DFT results

BaGaAl [C2] was studied in r²SCAN, where its ε2^inter(0.5 eV) equals 16, its ε2^inter(0.75 eV) equals 18, its ε2^inter(1 eV) equals 18, its ε2^inter(1.25 eV) equals 15, its ε2^inter(1.5 eV) equals 15 and its ε2^inter(2 eV) equals 17.
Within r²SCAN, Ga3 Mg8 Zn2 [Cmmm] is found to have a 450 nm reflectance of 72 %, a 550 nm reflectance of 69 %, a 633 nm reflectance of 72 % and a 650 nm reflectance of 72 %.
Within r2SCAN+rVV10, Ca4 Cu1 Rh2 Zn1 [P-6m2] is found to have a partial DOS of Ca 3d states at EF per eV and Ca atom of 0.42, a partial DOS of Rh 4d states at EF per eV and Rh atom of 0.58, a partial DOS of Cu 3d states at EF per eV and Cu atom of 0.33 and a partial DOS of Zn 3d states at EF per eV and Zn atom of 0.017.
Ge3 La2 Ni1 [P6/mmm] was studied in r²SCAN, where its ε2^inter(3 eV) equals 12 and its ε2^inter(5 eV) equals 8.6.
Bi1 Ca2 In8 [P4/mmm] was studied in r²SCAN, where its N(EF) equals 0.49 per eV per atom.
Within r²SCAN, Y6Ge3SeS2 [C2/m] is found to have an average Bader volume of Y of 15.9 Å^3, an average Bader volume of Ge of 33.9 Å^3, an average Bader volume of Se of 32.4 Å^3 and an average Bader volume of S of 29.9 Å^3.
Be22 Mo1 [Fd-3m] was studied in r²SCAN, where its Mo 4d orbital occupancy per atom equals 5.4 and its normalized first moment of the occupied Mo 4d projected density of states about EF equals -2.49 eV.
Within r2SCAN+rVV10, NaAg4Br6 [Amm2] is found to have a σ_abs/V for a small spherical nanoparticle in water at λ = 400–700 nm of 0.88 μm²/μm³ and a σ_abs/V for a small spherical nanoparticle in water at λ = 700–1350 nm of 19 μm²/μm³.
F7 Lu1 Na3 [Cm] was studied in r²SCAN, where its Lu atomic magnetic moment μ(Lu) equals 0.10 μB.
Within r²SCAN, Ga1 Th1 Zn3 [I4mm] is found to have a mean Bader charge on thorium atoms of 1.68 e, a mean Bader charge on zinc atoms of -0.34 e and a mean Bader charge on gallium atoms of -0.65 e.
Within r²SCAN, Sr2MgGe2O7 melilite is found to have an electric field gradient Vzz at Sr of -6.58 ×10²¹ V/m², a Sr quadrupolar asymmetry parameter ηQ of 0.13, a modulus of the strontium nuclear quadrupole coupling e²Qq/h of 48.5 MHz, a highest-frequency Sr NQR line of 8.08 MHz, an electric field gradient Vzz at Mg of 0.80 ×10²¹ V/m² and a Mg quadrupolar asymmetry parameter ηQ of 0.00.
Ge1 O2 V1 [C2/m] was studied in r2SCAN+U, where its partial DOS of Ge 4s states at EF per eV and Ge atom equals 0.089, its partial DOS of Ge 4p states at EF per eV and Ge atom equals 0.21, its partial DOS of V 3d states at EF per eV and V atom equals 0.12 and its partial DOS of O 2p states at EF per eV and O atom equals 0.041.
Within r2SCAN+rVV10, Zn3AsICl2 [Pm] is found to have a mean Bader charge on zinc atoms of 0.82 e, a mean Bader charge on arsenic atoms of -0.76 e, a mean Bader charge on iodine atoms of -0.42 e and a mean Bader charge on chlorine atoms of -0.63 e.
F6 Mo1 Na2 Rb1 [Pnnm] was studied in HSE06, where its computed smallest direct gap equals 3.94 eV.
Within r²SCAN, Al1 Ga2 Pd6 [P42/mnm] is found to have a partial DOS of Pd 4d states at EF per eV and Pd atom of 0.22, a partial DOS of Ga 4s states at EF per eV and Ga atom of 0.052, a partial DOS of Ga 4p states at EF per eV and Ga atom of 0.34 and a partial DOS of Al 3p states at EF per eV and Al atom of 0.25.
Fr1 Gd1 Se2 [R-3m] was studied in r2SCAN+rVV10, where its paramagnetic Curie temperature θp equals -11 K.